Simulation summary

| Formula | Symmetry | Method | Calculated VBM–CBM gap [eV] |
|---|---|---|---|
| Fr2GeH6 | Fm-3m | r2SCANh | 2.34 |